Calculated properties

[r2SCAN+rVV10] barium cobalt nickel phosphide BaCoNiP2 [I-4m2]: DOS near E_F (about ±0.2 eV) = 0.573 states/eV per atom, electron spin polarization in an energy window around E_F = 12.87 %, largest local magnetic moment (spin contribution) = 1.093 μ_B
[HSE06] rhodium palladium antimonide Rh2PdSb [I4/mmm]: DOS near E_F (about ±0.2 eV) = 0.627 states/eV per atom, Fermi velocity averaged over the Fermi surface = 5.077 10⁵ m/s